Calculated properties

Task: estimate the r2SCAN result for amorphous Ru37Ta37N26 with one Ru atom replaced by Si (avg. over sites) (remark: not checked against measurements; a learned potential made the glass; only 2 sites gave a value; sites were chosen for an easy hop of the host's atom).
Answer: barrier to hop into a neighbouring Ru vacancy 1.29 eV

Q: What does r2SCAN give for O at the coincidence interface of Mo(110) with Ti(0001) (one solute atom per 1.05 nm², matched at 15:14 surface cells, rotated by 0.4°, Ti strained by 1.4% and -0.6%) (remark: not checked against measurements; an idealized interface, with no sites tried inside the Ti; the partner has distorted; a lower, rearranged form isn't counted; the host has moments that may be an artifact)?
A: The free-surface segregation energy from an interstitial site in bulk Mo (negative if bound) (solute on the Mo fracture surface) is -4.15 eV.